According to rev-vdW-DF2, an ordered monolayer of the thiol C4H10S (R-SH → RS* + ½ H2, R = butyl) on unmodified molybdenum (110) (4.09 × 10¹⁴ molecules/cm², 2 per cell) has a N$_{gauche}$ in the tails of 0 per cell, a number of adsorbate–surface bonds averaged over the molecules of 3.5 per molecule and a mean bonding distance between sulfur in the molecule and molybdenum in the surface of 2.52 Å.
At the rev-vdW-DF2 level, an ordered monolayer of the amine C4H11N (R-NH2 → RNH2*, R = butyl) on unmodified copper (100) (5.26 × 10¹⁴ molecules/cm², 2 per cell) shows a N$_{gauche}$ in the tails of 0 per cell, a number of adsorbate–surface bonds averaged over the molecules of 1 per molecule and a mean bonding distance between nitrogen in the molecule and copper in the surface of 2.18 Å.
According to rev-vdW-DF2, an ordered monolayer of the silanetriol C12H28O3Si (O-H* + R-Si(OH)3 → O-Si(OH)2R* + H2O, R = dodecyl) on OH-terminated α-Al$_2$O$_3$(0001) with a bridging OH density of 15.3 nm⁻² (5.11 × 10¹⁴ molecules/cm², 1 per cell) (remark: the silanes aren't cross-linked) has a N$_{gauche}$ in the tails of 0 per cell, a number of adsorbate–surface bonds averaged over the molecules of 1 per molecule and an adsorbate–surface Si–O bond length of 1.66 Å.
At the rev-vdW-DF2 level, an ordered monolayer of the carboxylic acid C12H24O2 (R-COOH → RCOO* + ½ H2, R = undecyl) on unmodified ruthenium (0001) (5.29 × 10¹⁴ molecules/cm², 1 per cell) shows a N$_{gauche}$ in the tails of 0 per cell, a number of adsorbate–surface bonds averaged over the molecules of 2 per molecule and a mean bonding distance between oxygen in the molecule and ruthenium in the surface of 2.10 Å.
According to rev-vdW-DF2, an ordered monolayer of the alcohol C4H10O (R-OH → RO* + ½ H2, R = butyl) on unmodified cobalt (0001) (5.44 × 10¹⁴ molecules/cm², 2 per cell) has a N$_{gauche}$ in the tails of 0 per cell, a number of adsorbate–surface bonds averaged over the molecules of 3 per molecule and a mean bonding distance between oxygen in the molecule and cobalt in the surface of 2.02 Å.
At the rev-vdW-DF2 level, an ordered monolayer of the phosphonic acid C11H25O4P (R-PO(OH)2 → RPO3H* + H*, R = 11-hydroxyundecyl, H* on a surface anion) on adsorbate-free Cu$_2$O(111) (4.84 × 10¹⁴ molecules/cm², 3 per cell) (remark: a non-stoichiometric surface may be more stable; not every molecule is bonded to the surface; protons moved, so the layer isn't quite the equation's product; includes a rearrangement of the surface) shows a N$_{gauche}$ in the tails of 0 per cell, a number of adsorbate–surface bonds averaged over the molecules of 0.67 per molecule and a mean bonding distance between oxygen in the molecule and copper in the surface of 1.88 Å.
At the rev-vdW-DF2 level, an ordered monolayer of the carboxylic acid C12H22O2 (R-COOH → RCOO* + H*, R = undec-10-enyl, H* on a surface anion) on bare monoclinic HfO2(-111) (2.29 molecules per nm², 1 per cell) shows a N$_{gauche}$ in the tails of 0 per cell, a number of adsorbate–surface bonds averaged over the molecules of 2 per molecule and a mean bonding distance between oxygen in the molecule and hafnium in the surface of 2.20 Å.